MgSnPAs (space group Cc, No. 9)
functional: PBEsol
formation energy: -0.28 eV/atom

PdPtTe2 (space group P-6m2), 4 + 4 superlattice
functional: r²SCAN
density: 10.59 g/cm³
mean distance to the nearest neighbour: 2.806 Å
lattice constant a: 4.204 Å
lattice constant c: 22.82 Å
mean distance from Pt to its 8 nearest neighbours: 2.819 Å
mean distance from Pd to its 8 nearest neighbours: 2.830 Å